Calculated properties

Na₃CrO₄(1 0 0) surface (No. 121), 7.5 Å thick layer
functional: r2SCAN
E_surf: 0.72 J/m²

CaBi₂O₄(0 0 1) surface (No. 12), 6.1 Å thick layer
functional: MACE-MPA-0+D3(BJ) (machine-learned potential)
E_surf: 0.42 J/m²

Ti3Rh2Pd (P4/mmm), (110) surface, 8.2 Å film
functional: r²SCAN+rVV10
E_surf: 2.18 J/m²

PtAuAg₂(0 1 0) surface (No. 12), 4.2 Å thick layer
functional: LDA
remark: doubtful: it includes the strain energy of another functional's geometry
E_surf: 1.89 J/m²

Mg4In3Ga (P4/mmm), (110) surface, 4.5 Å film
functional: LDA
remark: doubtful: it includes the strain energy of another functional's geometry
E_surf: 0.72 J/m²

Sc₅Zn₄Al(1 0 1) surface (No. 123), 13.0 Å thick layer
functional: PBEsol
E_surf: 1.67 J/m²

Cd3S2Se (Fdd2), (010) surface, 12.5 Å film
functional: Stillinger-Weber (force field)
E_surf: 0.85 J/m²

YRuZn₂(1 0 0) surface (No. 139), 8.0 Å thick layer
functional: OFR2
remark: doubtful: it includes the strain energy of another functional's geometry
E_surf: 1.43 J/m²

AgIn₄(1 1 0) surface (No. 139), 7.0 Å thick layer
functional: WC
E_surf: 0.55 J/m²

ScTiIrNi(1 1 0) surface (No. 216), 4.4 Å thick layer
functional: r²SCAN+rVV10
E_surf: 1.75 J/m²

CaRhSb2 (P4/nmm), (100) surface, 6.5 Å film
functional: r2SCAN
E_surf: 0.86 J/m²

Ti₅Ru₄Rh(1 1 0) surface (No. 123), 4.3 Å thick layer
functional: HSE06
remark: doubtful: it includes the strain energy of another functional's geometry
E_surf: 2.55 J/m²

AmOCl (P4/nmm), (101) surface, 13.6 Å film
functional: PBEsol
E_surf: 0.87 J/m²

MgPdF₄(0 1 0) surface (No. 65), 6.7 Å thick layer
functional: PBEsol
E_surf: 0.47 J/m²

Ba₂TaS₂Se₂(1 0 0) surface (No. 139), 11.9 Å thick layer
functional: r2SCAN
E_surf: 0.57 J/m²

Fr2SnI4 (I4/mmm), (100) surface, 12.3 Å film
functional: PET-MAD-S 1.6+D3(BJ) (machine-learned potential)
E_surf: 0.18 J/m²